Computed values

Calculations on Hf2ZnCaO6 (space group Imm2) with MACE-MPA-0 (machine-learned potential) (remark: without LO-TO splitting) yield a maximum zone-center phonon frequency (no LO-TO splitting) of 769 1/cm.
Calculations on Sc2SbBi (space group P63/mmc) with LDA (remark: without LO-TO splitting) yield a maximum zone-center phonon frequency (no LO-TO splitting) of 251 1/cm.
With PET-OMAD-S (machine-learned potential), we obtain for AuLaBaTe3 (space group P21/m) (remark: without LO-TO splitting) a maximum zone-center phonon frequency (no LO-TO splitting) of 148 1/cm.
Calculations on NbInSr2O6 (space group Fm-3m) with r2SCAN (remark: without LO-TO splitting) yield a maximum zone-center phonon frequency (no LO-TO splitting) of 859 1/cm.
Calculations on AuLa2LiO2Te2 (space group P-4m2) with r²SCAN+D3(BJ) (remark: without LO-TO splitting) yield a maximum zone-center phonon frequency (no LO-TO splitting) of 413 1/cm.
Calculations on RbScO2 (space group P63/mmc) with PBEsol (remark: without LO-TO splitting) yield a maximum zone-center phonon frequency (no LO-TO splitting) of 584 1/cm.
With SevenNet-l3i5 (machine-learned potential), we obtain for Ag4LiCl5 (space group I4/m) (remark: without LO-TO splitting) a maximum zone-center phonon frequency (no LO-TO splitting) of 197 1/cm.
With r2SCAN, we obtain for Ag2PdLiZr8 (space group I4/mmm) (sheared by +3% between the [100] and [001] axes) (remark: without LO-TO splitting) a maximum zone-center phonon frequency (no LO-TO splitting) of 414 1/cm.